First-principles data

| Compound | Space group | System | Method | Remark | Result |
|---|---|---|---|---|---|
| ZrIn₂Al | No. 139 | - | PET-OMat-S (machine-learned potential) | - | V/N 21.0 Å³/atom |
| NbW₃Mo₆(010) | No. 11 | thickness t = 8.9 Å | r2SCAN+SOC | - | density of states N(E) averaged over approximately E_F ± 0.2 eV 0.701 states/eV per atom |
| Sr4BiBr5 | C2/m | (010) surface, 9.2 Å film | HSE | - | surface energy γ 0.35 J/m² |
| YClBr₂ | No. 12 | - | rev-vdW-DF2 | - | isotropic shear modulus μ (Hill approximation) 5.58 GPa; Young's modulus (Voigt–Reuss–Hill average) 14.37 GPa; ν_VRH 0.288 |
| Pd₃Sn₄ | No. 2 | - | HSE | - | theoretical bandgap 0.00 eV |
| ziesite (copper divanadate) | - | - | AM05 | not the ground state; doubtful: it includes the strain energy of another functional's geometry | formation energy -1.72 eV/atom |
| InCrO₂(112̄0) | No. 166 | thickness t = 4.5 Å | GGA-PBEsol | - | density of states N(E) averaged over approximately E_F ± 0.2 eV 0.578 states/eV per atom; DOS spin polarization near E_F 63.36 %; maximum spin magnetic moment on a single atom 2.313 μB |
| ordered Ga₀.₆₂₅Al₀.₃₇₅As₀.₇₅Sb₀.₂₅ | No. 6 | Se-on-Sb substitution (Se_Sb) (next to 1 Al and 3 Ga), 1/4 substitution | r2SCAN-L | doubtful: it includes the strain energy of another functional's geometry | substitutional energy -0.07 eV |
| CaScAuTe₃ | No. 11 | - | r²SCAN | doubtful: it includes the strain energy of another functional's geometry | formation energy -1.21 eV/atom |
| WTi3C4 | I4/mmm | Re substituting for W, 1 in 4 | HSE | - | density of states N(E) averaged over approximately E_F ± 0.4 eV 0.212 states/eV per atom |
| BaCrS₂(100) | No. 129 | thickness t = 4.5 Å | HISS | doubtful: it includes the strain energy of another functional's geometry | surface energy γ 0.54 J/m² |
| Tl₂ZrF₆ | No. 164 | - | HSE | - | theoretical bandgap 6.17 eV |